Task: estimate the MEAM (force field) result for the (11-20) surface of FeCo3 (space group R-3m) (7.4 Å film) (remark: doubtful: the cell isn't fully relaxed).
Answer: surface energy 2.17 J/m2

Task: estimate the PBEsol result for a tetragonal InSn2(001) slab (space group I4/mmm, No. 139) (7.4 Å film).
Answer: surface energy 0.51 J/m2